| crystal | symmetry | system | functional | result |
|---|---|---|---|---|
| Hf3SSe2Te3 | P3m1 | -4.5% biaxial strain in the (0001) plane | r2SCAN+D3(BJ) | average DOS within approximately ±0.2 eV of the Fermi level 0.245 states/eV per atom; strain energy per atom 42.85 meV per atom; average in-plane stress (σ_xx + σ_yy)/2 (tensile > 0) -6.190 GPa |
| ordered BaGa₁.₅Al₀.₅ | Cm | - | PET-MAD-S 1.6 (machine-learned potential) | formation energy -0.5 eV/atom |
| SbRuF6 | R-3 | - | GGA-PBEsol | V/N 15 Å^3/atom |
| BiIn₂N | P4/nmm | - | MACE-MPA-0 (machine-learned potential) | V/N 23 Å^3/atom |